Crystal & Case & Method & Remark & O-H stretching vibration wavenumber without anharmonic correction [1/cm] & R_O-H [Å] & QTAIM charge of H [e] \\
\hline
a-SnO2:H_i & charge +1, H bonded to an O whose Sn neighbours lie at 2.08 and 2.09 Å, next O at 1.77 Å from the H & r2SCAN meta-GGA & a learned potential made the glass; this method's wavenumbers just missed their lab check & 3108 & 0.998 & 0.64 \\
H interstitial in an amorphous Sn-Zn mixed oxide (Sn:Zn = 1:1 by moles of metal) & charge -1, hydroxyl O bonded to Zn at 2.02, 2.05 and 2.30 Å, next O at 1.81 Å from H & r2SCAN meta-GGA & a learned potential made the glass; this method's wavenumbers just missed their lab check & 3435 & 0.978 & 0.58 \\
interstitial H in amorphous In2O3 (in cells of 150 atoms) & charge -1, hydroxyl O bonded to In at 2.17, 2.20 and 2.54 Å, next O at 1.46 Å from H & r2SCAN meta-GGA & a learned potential made the glass; this method's wavenumbers just missed their lab check & 2524 & 1.025 & 0.60 \\
H interstitial in an amorphous In-Ti mixed oxide (In:Ti = 5:1 by moles of metal) & charge +1, hydroxyl O bonded to In at 2.23, 2.29 and 2.39 Å, next O at 1.97 Å from H & r2SCAN meta-GGA & a learned potential made the glass; this method's wavenumbers just missed their lab check & 3618 & 0.972 & 0.59 \\
interstitial H in amorphous In-Ga-Sn-Zn oxide (In:Ga:Sn:Zn = 2:1:1:2) & charge +1, as a hydroxyl whose O is bonded to Zn at 2.00 Å, Sn at 2.24 Å, In at 2.44 Å, with the next O 2.3 Å from H & r2SCAN meta-GGA & a learned potential made the glass; this method's wavenumbers just missed their lab check & 3597 & 0.974 & 0.59 \\
H interstitial in an amorphous In-Si mixed oxide (In:Si = 14:1 by moles of metal) & charge +1, hydroxyl O bonded to In at 2.17, 2.20 and 2.38 Å, next O at 1.83 Å from H & r2SCAN meta-GGA & a learned potential made the glass; this method's wavenumbers just missed their lab check & 3368 & 0.983 & 0.61 \\
H interstitial in an amorphous In-Si mixed oxide (In:Si = 5:1 by moles of metal) & charge -1, H bonded to an O whose In neighbours lie at 2.10 and 2.25 Å, next O at 1.85 Å from the H & r2SCAN meta-GGA & a learned potential made the glass; this method's wavenumbers just missed their lab check & 3612 & 0.969 & 0.58 \\
interstitial H in amorphous In-W oxide (In:W = 14:1) & charge +1, as a hydroxyl whose O is bonded to In at 2.23 Å, In at 2.23 Å, In at 2.42 Å, with the next O 2.77 Å from H & r2SCAN meta-GGA & a learned potential made the glass; this method's wavenumbers just missed their lab check & 3719 & 0.969 & 0.59 \\
H interstitial in an amorphous In-Ta mixed oxide (In:Ta = 5:1 by moles of metal) & Q = +1, μ_3-hydroxo, r(In–O) = 2.16, 2.54 Å, r(Ta–O) = 2.21 Å, shortest r(H···O′) = 2.04 Å & r2SCAN meta-GGA & a learned potential made the glass; this method's wavenumbers just missed their lab check & 3530 & 0.974 & 0.57 \\